NbRh3 (Pm-3m), (111) slab, slab thickness = 4.4 Å / mBEEF / electron work function: 4.84 eV
SnGe13 (P1), neutral Sn interstitial, 28-atom cell, Sn-rich / N12 (remark: doubtful: it includes the strain energy of another functional's geometry) / formation enthalpy: 3.25 eV